DFT results

Q: What does PBEsol on HSE06 geometries give for Ge on Si's site next to vanadium (V, which isn't a vacancy) on Si's site in 4H-SiC (P63mc) (4H polytype, charge 0, spin 1/2, on the hexagonal site of Si and the quasi-cubic site of Si, about Cs symmetry, nucleus: V with 4 C at 1.95 to 1.98 Å, part of the defect and with the most spin) (remark: not checked against measurements)?
A: The ⁵¹V quadrupolar coupling constant is -5.59 MHz.